Computed values

When a surface Hf atom (bonded to 6 O, and to F of the adsorbate; 3.8 Å below the adsorbate-free surface's top heavy atom) beside intact adsorbed HfF4 on amorphous HfO2 with 6.7 OH per nm² (coverage 0.84 per nm²) is calculated with PBEsol ΔSCF on r²SCAN+rVV10 geometries (remark: its lab check passed, but had no case like this; one small patch, and a learned potential made the glass; less sure for a transition metal in a compound), the ΔBE(Hf 4f7/2) vs. the substrate peak is -0.05 eV.